rhombohedral LaAlO3 (R-3c), F migration by the vacancy mechanism, path: the lowest for long-range travel, on O's site, paired with a vacancy of O, charge +3; r²SCAN (remark: rough, as the host's stress is far from linear; the pair may not be bound; a rival form or path lies close; an unconfirmed saddle; not checked against measurements); lowest principal component of the activation elastic dipole tensor, transition state minus the orientation average of the ground state (positive if the crystal expands): 4.0 eV; middle eigenvalue of ΔP = P_saddle − ⟨P_ground state⟩, with ⟨ ⟩ the average over orientations (positive for lattice expansion): 6.1 eV; largest principal value of the saddle-point elastic dipole tensor relative to the orientationally averaged ground-state dipole tensor (positive for lattice expansion): 8.4 eV
cubic zinc sulfide, Zn-vacancy-assisted migration of Zn-site Ti, path: the lowest for long-range travel, charge 0; HSE06 (remark: a rival form or path lies close; not checked against measurements); lowest principal component of the activation elastic dipole tensor, transition state minus the orientation average of the ground state (positive if the crystal expands): -1.5 eV; middle eigenvalue of ΔP = P_saddle − ⟨P_ground state⟩, with ⟨ ⟩ the average over orientations (positive for lattice expansion): 3.5 eV; largest principal value of the saddle-point elastic dipole tensor relative to the orientationally averaged ground-state dipole tensor (positive for lattice expansion): 4.7 eV
wurtzite beryllium oxide, N hopping between interstitial positions, path: the lowest for long-range travel, charge -1; r²SCAN (remark: not checked against measurements); lowest principal component of the activation elastic dipole tensor, transition state minus the orientation average of the ground state (positive if the crystal expands): -9.5 eV; middle eigenvalue of ΔP = P_saddle − ⟨P_ground state⟩, with ⟨ ⟩ the average over orientations (positive for lattice expansion): -5.8 eV; largest principal value of the saddle-point elastic dipole tensor relative to the orientationally averaged ground-state dipole tensor (positive for lattice expansion): 15.3 eV
c-boron nitride, Sn hopping between interstitial positions, path: the lowest for long-range travel, charge +2; HSE06 (remark: a rival form or path lies close; not checked against measurements); lowest principal component of the activation elastic dipole tensor, transition state minus the orientation average of the ground state (positive if the crystal expands): -37.3 eV; middle eigenvalue of ΔP = P_saddle − ⟨P_ground state⟩, with ⟨ ⟩ the average over orientations (positive for lattice expansion): 5.5 eV; largest principal value of the saddle-point elastic dipole tensor relative to the orientationally averaged ground-state dipole tensor (positive for lattice expansion): 42.7 eV